{"formula": "CuNiO₂", "sg": "C2/m, no. 12", "xc": "N12", "net magnetic moment μ [μ_B/atom]": 0.25}
{"formula": "SmIr2Sn2", "sg": "I4/mmm", "xc": "PBEsol+SOC", "net magnetic moment μ [μ_B/atom]": 1.16}
{"formula": "NaLa₂RuO₆", "sg": "C2/m, no. 12", "xc": "HSE06", "remark": "not the ground state", "net magnetic moment μ [μ_B/atom]": 0.30}
{"formula": "WVSe₂Te₂", "sg": "P3m1, no. 156", "xc": "SCAN+rVV10", "net magnetic moment μ [μ_B/atom]": 0.16}